compound; space group; case; method; remark; result
Ag1 Co2 Ni5; No. 3; (001)-plane biaxial strain: -0.75%; DFT (PBEsol); -; "density of states within about 0.2 eV of the Fermi level 1.257 states/eV per atom; spin polarisation near the Fermi level -72.68 %; largest spin moment on one atom 1.706 μB; energy relative to the unstrained cell 1.813 meV/atom; mean in-plane stress, positive in tension -3.282 GPa"
Cu1 P2 S6 V1; No. 13; -; rev-vdW-DF2; not the ground state; net magnetic moment 0.16 μB/atom
Al3 In4 N1 P6; No. 160; -; PET-OMat-S (machine-learned potential); -; lowest optical phonon at the zone centre (negative if imaginary) 33.71 cm⁻¹
CsScSe2; Immm; at 8 GPa; HSE06 hybrid DFT; -; "theoretical smallest direct gap 2.086 eV; median energy of the optical transitions 6.594 eV"
Co1 Hf1 Ir1 Sc1; No. 216; (110)-plane biaxial strain: +2%; r2SCAN meta-GGA; -; "density of states within about 0.2 eV of the Fermi level 0.312 states/eV per atom; mean Fermi velocity 5.010 10⁵ m/s; spin polarisation near the Fermi level 68.08 %; largest spin moment on one atom 1.464 μB"
Si2H7NS; Cc; +0.75% biaxial strain in the (001) plane; HSE06 hybrid DFT; -; theoretical smallest direct gap 4.062 eV
K1 O1 Tl1; No. 12; under uniaxial strain of -3.6% in the [010] direction, other dimensions fixed; DFT (PBEsol); -; "lowest optical phonon at the zone centre (negative if imaginary) 52.12 cm⁻¹; mean electronic relative permittivity 5.296; long-wavelength refractive index (mean over directions) 2.301"
Co1 Pt7; No. 139; -; MACE-MPA-0 (machine-learned potential); not the ground state; "shear modulus (Hill average) 73.39 GPa; Young's modulus (Hill average) 200.7 GPa; highest zone-centre vibration of the computed cell 196.1 cm⁻¹; Poisson's ratio (Hill average) 0.367; longitudinal speed of sound in a polycrystal 4.243 km/s; transverse speed of sound in a polycrystal 1.945 km/s"
Fe2 Mn5 Pt3; No. 123; -; DFT (PBEsol); -; "density 12.63 g/cm³; mean distance to the nearest neighbour 2.515 Å; lattice constant a 2.825 Å; lattice constant c 16.01 Å; mean distance from the Pt site to its 14 nearest neighbours 2.794 Å"
Ag3 F7 Ti1; No. 160; -; DFT-LDA; -; volume 12.4 Å³/atom
Co1 Mn2 Ni2 Pt1; No. 99; -; DFT (PBEsol); -; net magnetic moment 1.46 μB/atom
strontium zinc oxide; No. 166; -; DFT (PBEsol); -; mean electron effective mass 0.51 m_e
Cd6 Mg1 S6 Se2 Zn1; No. 42; (010)-plane biaxial strain: +2.4%; r2SCAN meta-GGA; -; mean electron effective mass 0.16 m_e
C2H7N3O2; No. 2; 4 GPa; r²SCAN+D3(BJ); -; lowest optical phonon at the zone centre (negative if imaginary) 92.60 cm⁻¹
PbGeSi3; Imm2; -; PET-OMat-S (machine-learned potential); -; "shear modulus (Hill average) 37.21 GPa; Young's modulus (Hill average) 92.31 GPa; Poisson's ratio (Hill average) 0.240; longitudinal speed of sound in a polycrystal 4.715 km/s; transverse speed of sound in a polycrystal 2.756 km/s; elastic Debye temperature 312.5 K"
Au2 Pd3 Ti1; No. 65; -; r2SCAN meta-GGA; -; volume 15.7 Å³/atom
Hf5Ti3W6; Pm; -; PET-OMat-S (machine-learned potential); -; lowest optical phonon at the zone centre (negative if imaginary) 47.82 cm⁻¹
Ag1 Cu5 P1; No. 123; -; AM05; -; density of states within about 0.2 eV of the Fermi level 0.335 states/eV per atom
Co1 Si1 Ti1; No. 62; 8 GPa; MS2; -; theoretical band gap 0.00 eV
Ca2 Hf1 Ir4 Ti3; No. 21; -; DFT (PBEsol); -; volume 19.6 Å³/atom
Co1 Na2 S2; No. 72; -; DFT (PBEsol); -; "density of states within about 0.2 eV of the Fermi level 0.821 states/eV per atom; spin polarisation near the Fermi level -67.04 %; shear modulus (Hill average) 17.26 GPa; Young's modulus (Hill average) 45.09 GPa; largest spin moment on one atom 2.114 μB; Poisson's ratio (Hill average) 0.306"
aluminum tetraoxycarbide; No. 36; under uniaxial strain of +1% in the [100] direction, other dimensions fixed; DFT (PBEsol); -; "median energy of the optical transitions 8.700 eV; energy relative to the unstrained cell 0.980 meV/atom; uniaxial stress, positive in tension 2.779 GPa"
Au3 Mg4; No. 139; -; PET-OMat-S (machine-learned potential); -; formation energy -0.47 eV/atom
Fe2 Mn1 Pd1 Pt2; No. 99; same cell size and shape as MnFe2PdNi2; HSE06 hybrid DFT; doubtful: it relaxed to a cell whose proportions differ from the given one's by over 8%; "density of states within about 0.2 eV of the Fermi level 0.260 states/eV per atom; spin polarisation near the Fermi level -35.57 %; largest spin moment on one atom 4.265 μB"
Cu3 Ti1 Zr2; No. 123; -; HSE12s; -; net magnetic moment 0.52 μB/atom
Hf1 N3 Ti1 Zr1; No. 8; -; DFT (PBEsol); -; "density of states within about 0.4 eV of the Fermi level 0.342 states/eV per atom; energy relative to the P2/m order -4.487 meV/atom"
Co1 Ga4 Pt1 Sc2; No. 38; -; r2SCAN meta-GGA; -; density of states within about 0.2 eV of the Fermi level 0.571 states/eV per atom
Mg1 S2 Te2 Zn3; No. 160; -; PET-MAD-S 1.6 (machine-learned potential); without LO-TO splitting; highest zone-center phonon frequency 331 cm-1
C8H8O2Se2; P-1; -; r²SCANh; -; theoretical band gap 1.73 eV
LaFCl2; R3m; +0.5% uniaxial strain along [1-100]; HSE06+D3; -; volume 24.5 Å³/atom
Fe1 Lu1 O6 Sr2; No. 225; +2% biaxial (001) strain at constant perpendicular cell length; r2SCAN meta-GGA; not the ground state; "mean distance to the nearest neighbour 2.093 Å; shortest distance from Lu to its first shell of neighbours 2.147 Å; longest distance from Lu to its first shell of neighbours 2.180 Å"
Ba1 La2 Nb2 O9; No. 139; uniaxial [100] strain of +1%; HSE06 hybrid DFT; -; "lattice constant c 24.96 Å; density 6.230 g/cm³; mean distance to the nearest neighbour 2.116 Å; shortest distance from O to its first shell of neighbours 1.822 Å; longest distance from O to its first shell of neighbours 2.354 Å; mean transverse strain -0.306 %"